Simulation summary

harmonic transition-state theory on r2SCAN+rVV10//rev-vdW-DF2 run on the reaction Ir(CH2CHCH2)(CO)3* → Ir(CO)3* + CH2CHCH2* on Ir(211) precovered with 2.2 CH2CHCH2 per nm², 1.82 nm² cell (remark: the same calculation in rev-vdW-DF2 missed its lab check on clean surfaces' barriers; it may split as it lands; only an estimate, as no saddle converged; may be too fast, as any rise to the separated fragments isn't counted) finished: base-10 logarithm of the forward reaction rate constant in s⁻¹ at 200 °C = 7.9, base-10 logarithm of the forward reaction rate constant in s⁻¹ at 300 °C = 8.8, base-10 logarithm of the forward reaction rate constant in s⁻¹ at 400 °C = 9.4
HSE06-D3(BJ)//r2SCAN+rVV10 with a ωB97M-V cluster correction run on otherwise saturated H/Si(001)-(2×1) surface, reaction Ge2H5* + H* → GeH2* + GeH4(g) (elimination from an adsorbed fragment; the group's GeH3 leaves with the other site's H, and its Ge atom bonds to that site) at the two atoms of one dimer (Ge-Ge2H5 and Ge-H), computational cell spanning 2.36 nm^2 (remark: not checked against measurements) finished: activation energy, taken as the largest minimum-to-saddle rise = 2.60 eV